Relaxed structures from a DFT study of MoBr4 adsorbed on Mo(110) precovered with 10.7 H per nm²

They can include metastable forms and reference structures, such as a clean host or a free molecule. Learned potentials proposed many of the starting structures, and made any amorphous part.

A slab (Br4H12Mo65), relaxed in rev-vdW-DF2 with the first 32 atoms held:
81
Lattice="10.9074 0 0 -3.6358 10.2836 0 0 0 22.5" pbc="T T F"
Mo 0 0 6
Mo 2.727 0 6
Mo 5.454 0 6
Mo 8.181 0 6
Mo -0.909 2.571 6
Mo 1.818 2.571 6
Mo 4.545 2.571 6
Mo 7.272 2.571 6
Mo -1.818 5.142 6
Mo 0.909 5.142 6
Mo 3.636 5.142 6
Mo 6.363 5.142 6
Mo -2.727 7.713 6
Mo 0 7.713 6
Mo 2.727 7.713 6
Mo 5.454 7.713 6
Mo 0.909 1.285 8.226
Mo 3.636 1.285 8.226
Mo 6.363 1.285 8.226
Mo 9.089 1.285 8.226
Mo 0 3.856 8.226
Mo 2.727 3.856 8.226
Mo 5.454 3.856 8.226
Mo 8.181 3.856 8.226
Mo -0.909 6.427 8.226
Mo 1.818 6.427 8.226
Mo 4.545 6.427 8.226
Mo 7.272 6.427 8.226
Mo -1.818 8.998 8.226
Mo 0.909 8.998 8.226
Mo 3.636 8.998 8.226
Mo 6.363 8.998 8.226
Mo 7.261 2.549 10.431
Mo 4.544 2.574 10.449
Mo -0.916 10.282 10.446
Mo 1.824 10.271 10.441
Mo 1.827 2.566 10.45
Mo 9.996 2.553 10.472
Mo -1.798 5.142 10.471
Mo 3.637 5.142 10.469
Mo 6.379 5.134 10.473
Mo 0.932 5.155 10.453
Mo -2.71 7.689 10.472
Mo 0.003 7.703 10.46
Mo 2.743 7.716 10.462
Mo 5.476 7.696 10.472
Mo 4.557 10.277 10.475
Mo 7.266 10.278 10.465
Mo 3.693 1.273 12.622
Mo 6.393 1.253 12.626
Mo 5.484 3.8 12.632
Mo 8.234 3.837 12.633
Mo 0.042 3.851 12.581
Mo -1.756 8.996 12.632
Mo 0.975 9.013 12.62
Mo 0.977 1.278 12.666
Mo 9.106 1.254 12.708
Mo 2.756 3.812 12.669
Mo -0.861 6.448 12.677
Mo 1.837 6.382 12.67
Mo 4.603 6.413 12.652
Mo 6.405 8.937 12.656
Mo 3.682 8.966 12.666
Mo 7.32 6.391 12.791
H 2.238 0.34 13.723
H 7.614 0.294 13.72
H 10.461 0.291 13.676
H 4.949 0.374 13.734
H 4.048 2.912 13.749
H 6.754 2.905 13.697
H 5.779 5.43 13.726
H 3.182 5.493 13.703
H 2.249 8.088 13.709
H 7.71 8.119 13.747
H 4.938 8.072 13.792
H -0.459 8.366 13.771
Mo -1.311 4.164 14.734
Br 1.103 2.915 14.852
Br 0.286 6.229 15.081
Br 7.758 5.796 15.509
Br 8.742 1.978 15.622

A slab (Br4H12Mo65), relaxed in rev-vdW-DF2 with the first 32 atoms held:
81
Lattice="10.9074 0 0 -3.6358 10.2836 0 0 0 22.5" pbc="T T F"
Mo 0 0 6
Mo 2.727 0 6
Mo 5.454 0 6
Mo 8.181 0 6
Mo -0.909 2.571 6
Mo 1.818 2.571 6
Mo 4.545 2.571 6
Mo 7.272 2.571 6
Mo -1.818 5.142 6
Mo 0.909 5.142 6
Mo 3.636 5.142 6
Mo 6.363 5.142 6
Mo -2.727 7.713 6
Mo 0 7.713 6
Mo 2.727 7.713 6
Mo 5.454 7.713 6
Mo 0.909 1.285 8.226
Mo 3.636 1.285 8.226
Mo 6.363 1.285 8.226
Mo 9.089 1.285 8.226
Mo 0 3.856 8.226
Mo 2.727 3.856 8.226
Mo 5.454 3.856 8.226
Mo 8.181 3.856 8.226
Mo -0.909 6.427 8.226
Mo 1.818 6.427 8.226
Mo 4.545 6.427 8.226
Mo 7.272 6.427 8.226
Mo -1.818 8.998 8.226
Mo 0.909 8.998 8.226
Mo 3.636 8.998 8.226
Mo 6.363 8.998 8.226
Mo 10.899 0.005 10.443
Mo -0.003 7.714 10.45
Mo 1.83 10.275 10.446
Mo 4.523 10.265 10.427
Mo 2.726 0 10.459
Mo -0.889 2.577 10.469
Mo 1.821 2.594 10.48
Mo 4.553 2.561 10.471
Mo 7.299 2.556 10.492
Mo -1.794 5.115 10.489
Mo 0.925 5.144 10.463
Mo 3.642 5.145 10.469
Mo 6.384 5.136 10.452
Mo -2.718 7.715 10.452
Mo 2.731 7.706 10.461
Mo 5.455 7.715 10.463
Mo 0.905 1.195 12.627
Mo 9.109 1.236 12.646
Mo 3.685 1.264 12.604
Mo 5.498 3.848 12.632
Mo -0.848 6.43 12.633
Mo 1.869 6.421 12.634
Mo 7.301 6.363 12.629
Mo 6.388 8.943 12.571
Mo 0.907 8.996 12.632
Mo 6.373 1.254 12.693
Mo 2.764 3.827 12.733
Mo 8.239 3.855 12.748
Mo 4.572 6.382 12.671
Mo -1.804 8.995 12.653
Mo 3.674 8.987 12.651
Mo 0.016 3.828 12.776
H 2.294 2.091 13.574
H 7.655 7.977 13.642
H 6.713 2.908 13.705
H 4.156 3.018 13.739
H 8.652 5.608 13.708
H 4.967 8.04 13.693
H 2.216 8.095 13.71
H 4.868 0.338 13.77
H 5.843 5.489 13.771
H 3.148 5.591 13.772
H 0.416 5.722 13.761
H -0.526 8.107 13.752
Mo 10.06 2.194 14.721
Br 7.755 0.493 14.889
Br 0.77 0.201 15.175
Br 1.205 3.744 15.264
Br 8.431 3.84 15.688

A slab (Br4H12Mo65), relaxed in rev-vdW-DF2 with the first 32 atoms held:
81
Lattice="10.9074 0 0 -3.6358 10.2836 0 0 0 22.5" pbc="T T F"
Mo 0 0 6
Mo 2.727 0 6
Mo 5.454 0 6
Mo 8.181 0 6
Mo -0.909 2.571 6
Mo 1.818 2.571 6
Mo 4.545 2.571 6
Mo 7.272 2.571 6
Mo -1.818 5.142 6
Mo 0.909 5.142 6
Mo 3.636 5.142 6
Mo 6.363 5.142 6
Mo -2.727 7.713 6
Mo 0 7.713 6
Mo 2.727 7.713 6
Mo 5.454 7.713 6
Mo 0.909 1.285 8.226
Mo 3.636 1.285 8.226
Mo 6.363 1.285 8.226
Mo 9.089 1.285 8.226
Mo 0 3.856 8.226
Mo 2.727 3.856 8.226
Mo 5.454 3.856 8.226
Mo 8.181 3.856 8.226
Mo -0.909 6.427 8.226
Mo 1.818 6.427 8.226
Mo 4.545 6.427 8.226
Mo 7.272 6.427 8.226
Mo -1.818 8.998 8.226
Mo 0.909 8.998 8.226
Mo 3.636 8.998 8.226
Mo 6.363 8.998 8.226
Mo -0.002 0.011 10.444
Mo 1.809 2.566 10.446
Mo 9.986 2.579 10.444
Mo 0.896 5.136 10.448
Mo 6.359 5.147 10.448
Mo 8.183 0.015 10.463
Mo 4.538 2.573 10.477
Mo 7.252 2.584 10.467
Mo 3.612 5.142 10.465
Mo 9.072 5.159 10.47
Mo 0.003 7.701 10.47
Mo 2.728 7.717 10.467
Mo 5.444 7.742 10.471
Mo 8.17 7.711 10.457
Mo -0.897 10.28 10.457
Mo 1.832 10.272 10.493
Mo 0.884 1.31 12.644
Mo 3.583 1.287 12.647
Mo 9.062 1.35 12.627
Mo -0.065 3.859 12.608
Mo 4.525 6.454 12.564
Mo -1.848 9.039 12.614
Mo 0.866 8.961 12.646
Mo 6.345 1.351 12.674
Mo 2.683 3.862 12.656
Mo 5.404 3.905 12.693
Mo 8.123 3.886 12.665
Mo 1.813 6.437 12.7
Mo -0.926 6.472 12.664
Mo 7.236 6.457 12.691
Mo 6.337 9.04 12.659
Mo 3.63 9.001 12.764
H 5.012 0.284 13.536
H -0.388 2.213 13.741
H 5.114 2.304 13.75
H 1.316 4.676 13.675
H -1.333 4.759 13.715
H -2.201 7.388 13.727
H -0.489 9.783 13.732
H -3.098 9.936 13.729
H 5.139 10.06 13.683
H 2.323 2.173 13.754
H 7.864 2.249 13.782
H 6.893 4.774 13.783
Mo 3.324 7.29 14.695
Br 3.979 4.682 14.968
Br 6.022 7.498 14.953
Br 0.73 7.044 15.139
Br 3.108 9.741 15.461

A slab (Br4H12Mo65), relaxed in rev-vdW-DF2 with the first 32 atoms held:
81
Lattice="10.9074 0 0 -3.6358 10.2836 0 0 0 22.5" pbc="T T F"
Mo 0 0 6
Mo 2.727 0 6
Mo 5.454 0 6
Mo 8.181 0 6
Mo -0.909 2.571 6
Mo 1.818 2.571 6
Mo 4.545 2.571 6
Mo 7.272 2.571 6
Mo -1.818 5.142 6
Mo 0.909 5.142 6
Mo 3.636 5.142 6
Mo 6.363 5.142 6
Mo -2.727 7.713 6
Mo 0 7.713 6
Mo 2.727 7.713 6
Mo 5.454 7.713 6
Mo 0.909 1.285 8.226
Mo 3.636 1.285 8.226
Mo 6.363 1.285 8.226
Mo 9.089 1.285 8.226
Mo 0 3.856 8.226
Mo 2.727 3.856 8.226
Mo 5.454 3.856 8.226
Mo 8.181 3.856 8.226
Mo -0.909 6.427 8.226
Mo 1.818 6.427 8.226
Mo 4.545 6.427 8.226
Mo 7.272 6.427 8.226
Mo -1.818 8.998 8.226
Mo 0.909 8.998 8.226
Mo 3.636 8.998 8.226
Mo 6.363 8.998 8.226
Mo 2.754 0.022 10.45
Mo 8.159 7.663 10.425
Mo 4.573 10.267 10.45
Mo -0.889 2.562 10.463
Mo 1.834 2.563 10.492
Mo 4.544 2.575 10.469
Mo 7.274 2.565 10.464
Mo 0.906 5.147 10.472
Mo 3.629 5.14 10.468
Mo 6.36 5.117 10.463
Mo 9.088 5.128 10.466
Mo -0.001 7.705 10.461
Mo 2.722 7.72 10.451
Mo 5.47 7.712 10.452
Mo -3.618 10.282 10.464
Mo 1.821 10.282 10.462
Mo -1.799 8.981 12.529
Mo 6.434 1.285 12.604
Mo 9.138 1.269 12.64
Mo 0.004 3.825 12.636
Mo 4.588 6.384 12.612
Mo 3.687 8.98 12.622
Mo 3.68 1.298 12.691
Mo 5.487 3.825 12.658
Mo 8.229 3.828 12.676
Mo 2.765 3.851 12.691
Mo -0.862 6.449 12.7
Mo 1.851 6.444 12.672
Mo 7.338 6.421 12.675
Mo 0.974 9.016 12.673
Mo 6.38 8.951 12.706
Mo 0.957 1.242 12.756
H 1.265 4.88 13.61
H 10.325 0.326 13.73
H 7.706 0.374 13.704
H 1.288 2.894 13.676
H 5.873 5.478 13.702
H 8.582 5.45 13.722
H 3.205 5.645 13.745
H 4.875 8.034 13.732
H 2.271 8.108 13.717
H 6.761 2.943 13.764
H 9.471 2.922 13.783
H 4.022 3.002 13.809
Mo -1.122 9.173 14.748
Br 4.69 0.277 14.956
Br 7.387 7.951 15.014
Br -0.163 6.83 15.332
Br 1.282 0.955 15.589

A slab (Br4H12Mo65), relaxed in rev-vdW-DF2 with the first 32 atoms held:
81
Lattice="10.9074 0 0 -3.6358 10.2836 0 0 0 22.5" pbc="T T F"
Mo 0 0 6
Mo 2.727 0 6
Mo 5.454 0 6
Mo 8.181 0 6
Mo -0.909 2.571 6
Mo 1.818 2.571 6
Mo 4.545 2.571 6
Mo 7.272 2.571 6
Mo -1.818 5.142 6
Mo 0.909 5.142 6
Mo 3.636 5.142 6
Mo 6.363 5.142 6
Mo -2.727 7.713 6
Mo 0 7.713 6
Mo 2.727 7.713 6
Mo 5.454 7.713 6
Mo 0.909 1.285 8.226
Mo 3.636 1.285 8.226
Mo 6.363 1.285 8.226
Mo 9.089 1.285 8.226
Mo 0 3.856 8.226
Mo 2.727 3.856 8.226
Mo 5.454 3.856 8.226
Mo 8.181 3.856 8.226
Mo -0.909 6.427 8.226
Mo 1.818 6.427 8.226
Mo 4.545 6.427 8.226
Mo 7.272 6.427 8.226
Mo -1.818 8.998 8.226
Mo 0.909 8.998 8.226
Mo 3.636 8.998 8.226
Mo 6.363 8.998 8.226
Mo 8.171 0.002 10.444
Mo 0.002 7.729 10.446
Mo 2.73 7.717 10.44
Mo 5.466 7.71 10.429
Mo 2.702 0.011 10.486
Mo 5.437 0.016 10.45
Mo 10.9 0.005 10.465
Mo 1.818 2.564 10.475
Mo 4.532 2.58 10.484
Mo 7.26 2.565 10.454
Mo 9.973 2.566 10.471
Mo -1.812 5.138 10.456
Mo 3.628 5.137 10.467
Mo 6.372 5.134 10.488
Mo 0.897 5.167 10.454
Mo -2.717 7.705 10.479
Mo 6.282 1.245 12.647
Mo 0.001 3.88 12.578
Mo 7.274 6.438 12.605
Mo 1.789 6.465 12.64
Mo 4.554 6.509 12.62
Mo 0.882 9.023 12.602
Mo 3.604 9.013 12.634
Mo 6.312 8.99 12.618
Mo 0.887 1.336 12.735
Mo 9.039 1.284 12.664
Mo 2.703 3.915 12.661
Mo 5.446 3.922 12.69
Mo 8.158 3.853 12.696
Mo -0.925 6.421 12.695
Mo -1.873 8.991 12.651
Mo 3.577 1.3 12.763
H 7.668 2.031 13.698
H 3.968 2.972 13.693
H 4.207 4.981 13.705
H 5.995 7.332 13.728
H 3.28 7.372 13.724
H 0.571 7.463 13.684
H -3.187 9.892 13.704
H -0.395 9.864 13.716
H 5.053 9.876 13.735
H 2.35 9.838 13.754
H 4.997 1.384 14.016
H 2.247 1.576 14.043
Mo -1.326 4.667 14.662
Br 1.397 4.899 14.948
Br -0.605 2.082 14.996
Br -1.864 7.204 15.138
Br 6.993 4.226 15.167

A slab (Br4H12Mo65), relaxed in rev-vdW-DF2 with the first 32 atoms held:
81
Lattice="10.9074 0 0 -3.6358 10.2836 0 0 0 22.5" pbc="T T F"
Mo 0 0 6
Mo 2.727 0 6
Mo 5.454 0 6
Mo 8.181 0 6
Mo -0.909 2.571 6
Mo 1.818 2.571 6
Mo 4.545 2.571 6
Mo 7.272 2.571 6
Mo -1.818 5.142 6
Mo 0.909 5.142 6
Mo 3.636 5.142 6
Mo 6.363 5.142 6
Mo -2.727 7.713 6
Mo 0 7.713 6
Mo 2.727 7.713 6
Mo 5.454 7.713 6
Mo 0.909 1.285 8.226
Mo 3.636 1.285 8.226
Mo 6.363 1.285 8.226
Mo 9.089 1.285 8.226
Mo 0 3.856 8.226
Mo 2.727 3.856 8.226
Mo 5.454 3.856 8.226
Mo 8.181 3.856 8.226
Mo -0.909 6.427 8.226
Mo 1.818 6.427 8.226
Mo 4.545 6.427 8.226
Mo 7.272 6.427 8.226
Mo -1.818 8.998 8.226
Mo 0.909 8.998 8.226
Mo 3.636 8.998 8.226
Mo 6.363 8.998 8.226
Mo 2.726 -0.001 10.444
Mo 1.802 2.566 10.448
Mo 9.99 2.575 10.449
Mo 5.462 0.002 10.485
Mo 8.177 0.025 10.452
Mo 10.904 0.005 10.453
Mo 4.538 2.581 10.468
Mo 7.255 2.588 10.464
Mo 0.892 5.134 10.453
Mo 3.61 5.148 10.47
Mo 9.083 5.145 10.456
Mo 6.342 5.154 10.462
Mo -2.726 7.708 10.456
Mo 0.004 7.712 10.484
Mo 2.736 7.709 10.469
Mo 5.435 7.741 10.467
Mo 3.577 1.292 12.614
Mo 9.057 1.338 12.629
Mo -0.083 3.849 12.611
Mo 7.254 6.48 12.627
Mo -1.831 9.034 12.644
Mo 0.902 9.005 12.605
Mo 6.357 9.061 12.641
Mo 0.865 1.292 12.653
Mo 6.304 1.298 12.7
Mo 2.691 3.898 12.657
Mo 5.431 3.895 12.682
Mo 8.122 3.895 12.659
Mo 1.78 6.439 12.678
Mo -0.941 6.473 12.695
Mo 4.485 6.474 12.685
Mo 3.628 9.014 12.737
H -0.403 2.208 13.746
H 2.306 2.203 13.707
H 5.004 2.211 13.722
H 7.783 2.242 13.731
H -1.337 4.745 13.727
H 1.31 4.664 13.668
H 5.985 7.381 13.692
H -0.397 9.923 13.698
H 5.126 10.017 13.722
H 6.887 4.822 13.758
H -2.239 7.375 13.751
H -3.089 9.903 13.77
Mo 3.15 7.491 14.744
Br 4.02 4.804 14.873
Br 0.606 6.948 15.114
Br 2.582 10.052 15.07
Br 4.951 7.741 16.424
